- ordered Sn0.125Ge0.125Si0.75 (space group No. 25), C at the Ge position, substituted fraction x = 1/4: r2SCAN calculated gap between filled and empty levels 0.200 eV, calculated widest gap near the Fermi level 0.205 eV